Simulation summary

r2SCAN+U gives Co3O12RuSr4 in Pnnm, #58 a density ρ of 5.75 g/cm³, a formation energy with respect to competing phases of 31 meV/atom and a Fermi-level density of states of 0.15 per eV per atom.
DFT-r2SCAN predicts that LaNbSn2 in C2/m has a density ρ of 7.35 g/cm³, a formation energy with respect to competing phases of 62 meV/atom, a cohesive energy of the solid of 4.77 eV/atom and a Fermi-level density of states of 0.53 per eV per atom.
DFT-r2SCAN gives NaCaNb3Te3O18 in P-3m1 a density ρ of 4.86 g/cm³, a formation energy with respect to competing phases of 76 meV/atom and a cohesive energy of the solid of 5.07 eV/atom.
DFT-r2SCAN predicts that CsCl-type RuSi in Pm-3m, #221 has a density ρ of 8.67 g/cm³, a formation energy with respect to competing phases of 10 meV/atom, a cohesive energy of the solid of 6.13 eV/atom and a Fermi-level density of states of 0.12 per eV per atom. When it is measured, the density is 8.5 g/cm³ (β, B2).
DFT-PBEsol predicts that Ca2NiCoN2 in P42/mnm has a density ρ of 4.38 g/cm³, a formation energy with respect to competing phases of -6 meV/atom and a Fermi-level density of states of 0.51 per eV per atom.
r2SCAN+rVV10 predicts that CrHfNSe2 in P3, #143 has a density ρ of 7.66 g/cm³, a formation energy with respect to competing phases of 29 meV/atom, a cohesive energy of the solid of 5.49 eV/atom and a Fermi-level density of states of 0.17 per eV per atom.
r2SCAN+rVV10 predicts that ScAs3S6 in P1 has a density ρ of 3.10 g/cm³, a formation energy with respect to competing phases of 51 meV/atom, a cohesive energy of the solid of 3.82 eV/atom and a Fermi-level density of states of 0.04 per eV per atom.
r2SCAN+U gives O6TiV2 in C2/m, #12 a density ρ of 3.90 g/cm³ and a formation energy with respect to competing phases of 8 meV/atom.
r2SCAN+rVV10 gives Bi3SbTe4Se2 in R-3m a density ρ of 7.23 g/cm³, a formation energy with respect to competing phases of -2 meV/atom and a cohesive energy of the solid of 2.89 eV/atom.
r2SCAN+rVV10 gives GeS5V2 in C222, #21 a density ρ of 3.75 g/cm³, a formation energy with respect to competing phases of 51 meV/atom and a cohesive energy of the solid of 4.55 eV/atom.
DFT-r2SCAN gives C3Ta2W2 in R-3m, #166 a density ρ of 15.45 g/cm³, a formation energy with respect to competing phases of 71 meV/atom, a cohesive energy of the solid of 8.19 eV/atom and a Fermi-level density of states of 0.31 per eV per atom.
r2SCAN+U predicts that CrGaO4V in Imma, #74 has a density ρ of 5.42 g/cm³ and a formation energy with respect to competing phases of 12 meV/atom.
r2SCAN+rVV10 gives Sc2O2(SeO3) in P21/c a density ρ of 3.89 g/cm³, a formation energy with respect to competing phases of -17 meV/atom and a cohesive energy of the solid of 5.97 eV/atom.
DFT-r2SCAN predicts that IrMgMn in P4/nmm, #129 has a density ρ of 9.72 g/cm³, a formation energy with respect to competing phases of 77 meV/atom, a cohesive energy of the solid of 4.37 eV/atom and a Fermi-level density of states of 0.33 per eV per atom.
DFT-r2SCAN gives GeSiO4 in I-4 a density ρ of 2.98 g/cm³, a formation energy with respect to competing phases of 50 meV/atom and a cohesive energy of the solid of 5.69 eV/atom.
DFT-r2SCAN gives O6PtSi2 in P-3, #147 a density ρ of 4.35 g/cm³, a formation energy with respect to competing phases of 48 meV/atom and a cohesive energy of the solid of 5.74 eV/atom.